Simulation summary

Formula & Space group & System & Functional & Remark & Result \\
\hline
(11-20)-oriented Co3Cu2Ni surface & P-6m2 & 6.2 Å film & r2SCAN & - & magnetic moment per atom 1.04 μB per atom \\
Li2CoGeS4 & Pc & P substituting for S (site 1 of 4), 1 in 16 & SevenNet-l3i5 (machine-learned potential) & - & substitution energy 1.30 eV \\
(100)-oriented Ti8Zn surface & I4/mmm & 8.6 Å film & vdW-DF2 & - & work function 3.79 eV \\
InLi2Ni & F-43m & - & r2SCAN & - & unit-cell parameter a 6.156 Å \\
YSc4Ir5 & P4/mmm & - & r2SCAN & - & unit-cell parameter a 3.173 Å; lattice parameter c 17.06 Å; ρ 11.89 g/cm3; avg. NN distance rNN 2.789 Å; shortest interatomic distance 2.755 Å \\
Ni3Si4Ti & Pmc2_1 & - & HSE06 & - & mean density of states in a window of roughly ±0.4 eV centred on EF 0.303 states/eV per atom \\
Ga4N3As & Pm & neutral Ga-on-As antisite, 32-atom cell & r2SCAN & - & average outward displacement of the defect's nearest neighbors -0.007 Å; maximum displacement of a host atom from its unrelaxed position 0.328 Å \\
CdHg2SSe2 & Cmc2_1 & - & Stillinger-Weber (force field) & - & volume per atom 27.0 Å³/atom \\
beta-digallium triselenide & Cc & Ni on the Ga site (Ni_{Ga}) (site 2 of 2), 1 in 12 & PBEsol+DMFT & - & largest local d moment surviving at long times in the paramagnet 0.678 μB; largest unscreened (instantaneous) d-shell local moment 1.080 μB \\
Cu19Pd & P4/mmm & Li on the Cu site (Li_{Cu}) (site 3 of 8), 5.26% Li & PBEsol & - & mean density of states in a window of roughly ±0.4 eV centred on EF 0.316 states/eV per atom \\
PtSSe3Zr & - & Y on the Zr site (Y_{Zr}) in a sheet, 1 in 6 & r2SCAN & doubtful & work function 5.78 eV \\
MnTe6Ti2 & P-3m1 & neutral Mn self-interstitial (Mn_{i}), 36-atom cell, from the pure elements & rVV10 & - & defect formation enthalpy ΔHf 0.39 eV \\
AgCa2IO6 & R3 & neutral Li in an interstitial position (Li_{i}), 30-atom cell, from the pure elements & PET-OMat-S (machine-learned potential) & - & defect formation enthalpy ΔHf -1.74 eV \\
Ag2BS4Sb & Pmn2_1 & neutral B on the S site (B_{S}) (site 1 of 3), 32-atom cell & HSE06 & - & calculated electronic gap between occupied and empty levels 0.646 eV; net spin magnetic moment per cell 1 μB; largest atomic spin magnetic moment 0.158 μB \\
FH2MgRb & P4/mmm & Sr on the Rb site (Sr_{Rb}), 1 in 8 & HSE06 & - & calculated largest energy gap near the Fermi level 3.635 eV; calculated electronic gap between occupied and empty levels 0.000 eV \\
In2Ga5Sb7 & I-4m2 & B substituting for Ga (site 2 of 3), 1 in 10 & HSE06 & - & calculated largest energy gap near the Fermi level 0.502 eV; calculated electronic gap between occupied and empty levels 0.502 eV \\
(010)-oriented CoPTe surface & P2_1/c & 5.8 Å film & LDA & - & electron affinity 4.91 eV \\
Cd6HgS3Te4 & R3m & neutral S on the Te site (S_{Te}) (site 3 of 4), 42-atom cell & r2SCAN & - & average outward displacement of the defect's nearest neighbors -0.224 Å; maximum displacement of a host atom from its unrelaxed position 0.319 Å \\
(101)-oriented CoCuNi4 surface & P4/mmm & 7.2 Å film & HSE06 & doubtful: the cells may be in different spin or electronic states, so their differences needn't come from the stated change & mean density of states in a window of roughly ±0.2 eV centred on EF 0.251 states/eV per atom; near-EF spin polarization -8.46 %; largest atomic spin magnetic moment 2.177 μB \\
Mg4IrPtSi2 & P-6m2 & (11-20) surface, 6.3 Å film & r2SCAN & - & avg. NN distance rNN 2.572 Å; slab thickness between the outermost nuclei 4.780 Å; shortest interatomic distance 2.297 Å \\
Cu4Pd5W & P4/mmm & neutral W vacancy (V_{W}), 40-atom cell & r2SCAN & - & mean density of states in a window of roughly ±0.4 eV centred on EF 0.680 states/eV per atom \\
strontium iron niobate & P2_1/c & - & r2SCAN & not the ground state & magnetic moment per atom 0.50 μB per atom \\
Sr5Ga5Bi & P-6m2 & In substituting for Bi, 1 in 4 & r2SCAN+SOC & doubtful: it includes the strain energy of another functional's geometry & substitution energy 1.07 eV \\
HfPdCuIn & F-43m & (110) surface, 6.8 Å film & PBEsol & - & calculated bandgap 0.00 eV \\